* monoclinic Cl₆KPuRb₂ [P2₁/c]: r2SCAN+U Pu–Cl nearest-neighbor distance 2.72 angstrom, K–Cl nearest-neighbor distance 3.07 angstrom, Rb–Cl nearest-neighbor distance 3.29 angstrom
* monoclinic AcCa₂Te₄Tl [P2/m]: r2SCAN with spin–orbit coupling spin splitting ΔEVB 0.00 meV, spin-splitting parameter α of the valence band 0.00 eV Å, conduction-band spin splitting 0.00 meV, k-linear conduction-band spin-splitting coefficient 0.00 eV Å
* C13H14O2S2 [P-1]: r2SCAN+rVV10 shifted to the HSE06 gap index of refraction at 589 nm approximately perpendicular to the bc-plane 1.82, RI at 589 nm (27° from the c axis) 1.91, refractive index at 589 nm for light polarized at 13° to b 2.05
* triclinic C₁₀H₁₀Fe₂O₆Se₂Sn [P-1]: r2SCAN+rVV10 energy above the convex hull 330 meV atom⁻¹, cohesive energy (E_coh) 4.74 eV/atom, ρ 2.53 g/cm3, formation energy per atom including spin-orbit coupling -0.345 eV/atom
* Ru2Rh [Cmcm]: r2SCAN mean Ru Bader volume 13.4 Å3, mean Rh Bader volume 13.9 Å3
* monoclinic La₈MgY₂ [C2/m]: r2SCAN interband part of Im ε(ω) at a photon energy of 0.5 eV 105, interband part of Im ε(ω) at a photon energy of 0.75 eV 68, interband part of Im ε(ω) at a photon energy of 1 eV 48, interband part of Im ε(ω) at a photon energy of 1.25 eV 37, interband part of Im ε(ω) at a photon energy of 1.5 eV 29, interband part of Im ε(ω) at a photon energy of 2 eV 20
* Tl2HI2 [C2/m]: r2SCAN with spin–orbit coupling spin splitting ΔEVB 0.00 meV, spin-splitting parameter α of the valence band 0.00 eV Å, conduction-band spin splitting 0.00 meV, k-linear conduction-band spin-splitting coefficient 0.00 eV Å
* La3CuAu2 [Cmmm]: r2SCAN formation enthalpy -0.59 eV/atom
* monoclinic ordered Rb₀.₅Li₁.₅NpS₃ [C2/m]: r2SCAN+rVV10 theoretical min. direct gap 1.04 eV, theoretical Eg (with SOC) 0.76 eV
* rhombohedral Al₈NbSc₃ [R3m]: r2SCAN Re(ε) at 633 nm 1.3, imaginary part of the dielectric constant at a wavelength of 633 nm 31
* Y5ScS6 [C2/m]: r2SCAN cell volume per atom 20.6 Å3/atom
* orthorhombic Au₂Ba₆P [Pnnm]: r2SCAN DOS at the Fermi level (SOC included) 0.86 per eV per atom